[r²SCAN on r²SCAN+rVV10 geometries] unsupported (001) nanosheet comprising 6 cationic layers of orthorhombic Pca21-HfO2, polar axis c, 1×2 cell, with 2 × (OH⁻ added on the positive face and H⁺ added on the negative face), doped with 1 N for O and 1 F for O per 52 Å² cell, dopants in the outermost cation layer at the polarization's negative face (remark: not checked against measurements; sensitive to the arrangement of H): doping-induced change in the vacuum level difference (positive polar surface minus negative polar surface) = -0.92 eV